Simulation summary

[DFT (r2SCAN)] RbZnInO3 (space group No. 11): effective hole mass parallel to b = 0.66 m₀, hole effective mass at 9° from the a axis = 34 m₀